Computed values

ZrSi2-type HfGe2(001) surface, film 5.6 angstroms in thickness by DFT-PBEsol -> mean density of states in a window of roughly ±0.2 eV centred on E_F 0.478 states/eV per atom
wurtzite CdTe [P63mc], (10-10) surface, 7.9 Å film by MS2 -> ionization potential 5.38 eV [experiment: CdTe (phase not stated): ionisation energy = 5.78 eV (photothreshold)]
tetragonal ZrGeTe(100) surface [P4/nmm], film 3.8 angstroms in thickness by DFT-PBE -> surface energy 0.73 J m-2
monoclinic Au2P3 [C2/m], substitutional Ag on the Au site (2-fold site), on 1 of 12 sublattice sites by DFT-r2SCAN -> unit-cell edge length a 5.917 Å, b 14.43 Å, lattice parameter c 4.721 Å, average distance from the dopant site to its 2 nearest neighbors 2.397 Å, relative change in volume per atom 0.064 %
InAlSbAs [P3m1], neutral Al vacancy (next to 4 As), 36-atom cell by DFT-PBEsol (remark: doubtful: the moment doesn't fit the electron count, so bands are partly filled on this k-mesh) -> total magnetization of the cell 1.881 μ_B, largest single-site spin moment (m_max) 0.176 μ_B
monoclinic In6AlGaN8 [Pm] by GFN1-xTB (tight binding) -> average volume per atom 16.0 Å^3/atom
cubic NbC by DFT-PBE -> mean density of states in a window of roughly ±0.2 eV centred on E_F 0.356 states/eV per atom, Fermi-surface average of v_F 8.254 10⁵ m/s
ScBiSb2Se6, substitutional Cd on the Sc site in a sheet, on 1 of 4 sublattice sites by DFT-r2SCAN (remark: doubtful) -> workfunction 6.07 eV
hexagonal HfZr(11-20) surface [P-6m2], film 4.8 angstroms in thickness by DFT-PBEsol -> surface energy 1.90 J m-2
monoclinic InAlS3 [Cm], isolated sheet, thickness of 3 layers by r2SCAN+D4 (remark: doubtful) -> ionization potential 6.84 eV
orthorhombic Sc6AlGa3N10 [Amm2] by DFT-r2SCAN -> enthalpy of formation -1.42 eV/atom
tetragonal Co2ZrSi2(100) surface [I4/mmm], film 3.7 angstroms in thickness by PET-OMat-S (machine-learned potential) -> surface energy 2.27 J m-2
trigonal Sc2InN3(10-10) surface [P-3m1], film 11.2 angstroms in thickness by DFT-PBEsol -> avg. NN distance r_NN 2.118 Å, slab thickness between the outermost nuclei 10.05 Å, shortest interatomic distance d_min 1.986 Å
Ge11Si [P3m1], neutral Cu interstitial, 36-atom cell by optB88-vdW (remark: doubtful) -> total magnetization of the cell 0.325 μ_B, largest single-site spin moment (m_max) 0.046 μ_B
MgCd4S4Te [I-4m2], (100) surface, 8.6 Å film by DFT-PBE -> electron affinity χ 4.13 eV
L12 AuCu3 [Pm-3m], (111) surface, 4.3 Å film by EAM (force field) -> surface energy 1.32 J m-2